Calculated properties

At the r2SCAN+U level, PrEuTiO4 in P-1 shows an average volume per atom of 14 Å^3/atom.